Calculated properties

Task: estimate the HSEsol result for SnSTe (P21/m).
Answer: average DOS within approximately ±0.4 eV of the Fermi level 0.188 states/eV per atom

Task: estimate the SCAN+rVV10 result for substitutional Si on the Ge site (site 2 of 3) in Y2AgNi3Ge4 (C222, No. 21) (1/12 substitution).
Answer: average DOS within approximately ±0.4 eV of the Fermi level 0.439 states/eV per atom

Q: What does PBEsol give for substitutional Hf on the Zr site in Zr2FePt9 (P4/mmm, No. 123) (1/4 substitution) (remark: not the ground state)?
A: The average DOS within approximately ±0.4 eV of the Fermi level is 0.625 states/eV per atom, the spin polarization near the Fermi level is -29.83 %, the total spin magnetic moment of the cell is 9.713 μB and the largest local magnetic moment (spin contribution) is 3.471 μB.

Q: What does HSE06 give for a neutral Ti-on-W antisite defect in TiWP2 (P-3m1, No. 164) (36-site supercell)?
A: The average DOS within approximately ±0.4 eV of the Fermi level is 0.365 states/eV per atom.

Q: What does HSEsol give for a neutral Bi vacancy (10-fold site) in YRh2Bi2 (Pmmn, No. 59) (30-site supercell)?
A: The average DOS within approximately ±0.4 eV of the Fermi level is 0.440 states/eV per atom.

Q: What does r2SCAN give for cubic Laves phase TiCo2?
A: The average DOS within approximately ±0.4 eV of the Fermi level is 1.297 states/eV per atom.

Q: What does HISS give for WPd2Ag (P4/mmm, No. 123)?
A: The average DOS within approximately ±0.4 eV of the Fermi level is 0.395 states/eV per atom, the G_VRH is 71.39 GPa, the VRH Young's modulus is 189.0 GPa, the single-crystal elastic constant C11 is 355.8 GPa, the single-crystal elastic constant C12 is 80.46 GPa and the single-crystal elastic constant C13 is 132.4 GPa.

Task: estimate the mBEEF result for substitutional Os on the Fe site in FePd5Sb (P4/mmm, No. 123) (1/4 substitution).
Answer: average DOS within approximately ±0.4 eV of the Fermi level 0.525 states/eV per atom, spin polarization near the Fermi level -18.47 % and largest local magnetic moment (spin contribution) 3.597 μB

Q: What does r2SCAN give for Zr substituting for Nb in TaNbW2 (P4/mmm) (1 in 8)?
A: The average DOS within approximately ±0.4 eV of the Fermi level is 0.790 states/eV per atom.

Task: estimate the PBEsol result for substitutional Co on the Ni site in LaIr3Ni2 (P6/mmm, No. 191) (1/12 substitution).
Answer: average DOS within approximately ±0.4 eV of the Fermi level 0.973 states/eV per atom, spin polarization near the Fermi level -1.92 %, total spin magnetic moment of the cell 0.406 μB and largest local magnetic moment (spin contribution) 0.396 μB

Task: estimate the HSE06 result for a neutral C interstitial in ScHfZr2N4 (P2/m, No. 10) (32-site supercell).
Answer: average DOS within approximately ±0.4 eV of the Fermi level 0.209 states/eV per atom

Task: estimate the r2SCAN result for PtCoNiCuRu4 (I4mm, No. 107).
Answer: average DOS within approximately ±0.4 eV of the Fermi level 1.094 states/eV per atom, spin polarization near the Fermi level 10.04 % and largest local magnetic moment (spin contribution) 1.900 μB

Task: estimate the LDA result for substitutional Cl on the S site (site 2 of 3) in Sc5GeS5 (C2/m, No. 12) (1/20 substitution).
Answer: average DOS within approximately ±0.4 eV of the Fermi level 0.257 states/eV per atom

Task: estimate the PBEsol result for substitutional Cl on the O site (site 3 of 3) in LaO2 (P-1, No. 2) (1/18 substitution).
Answer: average DOS within approximately ±0.4 eV of the Fermi level 0.570 states/eV per atom

Task: estimate the HSE06 result for a neutral Si-on-Mg antisite (next to 2 Mg, 8 Rh and 4 Si) in Mg2Rh3Si (Cmmm) (36-atom cell).
Answer: average DOS within approximately ±0.4 eV of the Fermi level 0.141 states/eV per atom

Task: estimate the SOGGA result for Rh4Ag5 (I4/mmm, No. 139).
Answer: average DOS within approximately ±0.4 eV of the Fermi level 1.266 states/eV per atom

Task: estimate the PBEsol result for PtNi2Ag3O6 (C2/m, No. 12).
Answer: average DOS within approximately ±0.4 eV of the Fermi level 0.337 states/eV per atom, spin polarization near the Fermi level 79.77 % and largest local magnetic moment (spin contribution) 1.122 μB

Q: What does MS0 give for pyrochlore Y2V2O7 (remark: doubtful: the average over energy may be far from the value at the Fermi level itself, and can even change the other way)?
A: The average DOS within approximately ±0.4 eV of the Fermi level is 0.122 states/eV per atom.

Q: What does r2SCAN give for VPd4Ni3Ge4 (P-4m2, No. 115)?
A: The average DOS within approximately ±0.4 eV of the Fermi level is 0.412 states/eV per atom, the spin polarization near the Fermi level is -14.43 % and the largest local magnetic moment (spin contribution) is 1.795 μB.

Q: What does r2SCAN give for a neutral N vacancy in La2CoNiN (P4/mmm, No. 123) (30-site supercell)?
A: The average DOS within approximately ±0.4 eV of the Fermi level is 0.652 states/eV per atom.

Task: estimate the PBEsol result for a neutral Ca vacancy in Ca2MgPt4Ge3 (C222, No. 21) (30-site supercell).
Answer: average DOS within approximately ±0.4 eV of the Fermi level 0.490 states/eV per atom

Task: estimate the HSE06 result for substitutional vanadium on the Mo site in Ta3W2Mo (P3m1, No. 156) (1/6 substitution).
Answer: average DOS within approximately ±0.4 eV of the Fermi level 0.670 states/eV per atom

Task: estimate the HSE06 result for Pd2Ni3 (Pm, No. 6).
Answer: average DOS within approximately ±0.4 eV of the Fermi level 0.324 states/eV per atom, spin polarization near the Fermi level -33.09 % and largest local magnetic moment (spin contribution) 1.296 μB

Q: What does r2SCAN give for substitutional Sr on the Ba site (site 2 of 3) in Ba5Ga (P4/mmm, No. 123) (1/20 substitution)?
A: The average DOS within approximately ±0.4 eV of the Fermi level is 1.335 states/eV per atom.

Q: What does GAM give for substitutional K on the Sr site in LiSr2RuO6 (P21/c, No. 14) (1/8 substitution)?
A: The average DOS within approximately ±0.4 eV of the Fermi level is 0.441 states/eV per atom, the spin polarization near the Fermi level is 29.07 %, the total spin magnetic moment of the cell is 2.247 μB and the largest local magnetic moment (spin contribution) is 0.409 μB.

Task: estimate the r2SCAN result for a neutral Sc-on-Au antisite defect in Sc3Au2CuZn3 (P31m, No. 157) (27-site supercell).
Answer: average DOS within approximately ±0.4 eV of the Fermi level 0.647 states/eV per atom

Task: estimate the BEEF-vdW result for Fe3Al (Fm-3m).
Answer: average DOS within approximately ±0.4 eV of the Fermi level 0.959 states/eV per atom, spin polarization near the Fermi level -45.50 % and largest local magnetic moment (spin contribution) 2.410 μB
Measurements on it find an ordered moment of 2.14 μB (ordered bcc, for Fe, Fe site with eight Fe neighbours).

Q: What does HSE06 give for substitutional Ag on the Cu site in L12 AuCu3 (1/24 substitution)?
A: The average DOS within approximately ±0.4 eV of the Fermi level is 0.230 states/eV per atom.

Task: estimate the HSE06 result for Mg4IrZn (I4/m, No. 87).
Answer: average DOS within approximately ±0.4 eV of the Fermi level 0.368 states/eV per atom

Q: What does SOGGA give for Heusler TiCu2Al?
A: The average DOS within approximately ±0.4 eV of the Fermi level is 0.449 states/eV per atom.

Q: What does LDA give for ZrPdHg2 (P4/mmm)?
A: The average DOS within approximately ±0.4 eV of the Fermi level is 0.868 states/eV per atom.

Q: What does vdW-DF give for Bi substituting for Sn in SrIr2GaSn (Cmme) (1 in 6)?
A: The average DOS within approximately ±0.4 eV of the Fermi level is 0.450 states/eV per atom.